Calculated properties

1. diamond cubic Si (space group Fd-3m, #227), C_Si–Zn_Si center, charge -1, spin 1/2, about Cs symmetry, nucleus: Si with 3 Si at 2.33 to 2.37 Å and 1 Zn at 2.51 Å, with the most spin, mean of 2 alike: hybrid DFT (HSE06) (remark: the isotropic part lacks core polarization) eigenvalue of A(²⁹Si) closest to zero -103 MHz, ²⁹Si A-tensor principal component of second-largest magnitude -105 MHz, ²⁹Si principal hyperfine coupling constant of largest magnitude -183 MHz